DFT results

Ca1 Zn1 [Pm-3m, no. 221] / DFT-r2SCAN / D(E) averaged from about 0.2 eV below to about 0.2 eV above E_F 0.621 states/eV per atom / mean Fermi velocity ⟨v_F⟩ 6.993 10⁵ m/s / unscreened plasma energy averaged over polarisation directions 6.323 eV / ρ × λ (directional average) 10.12 10⁻¹⁶ Ω m²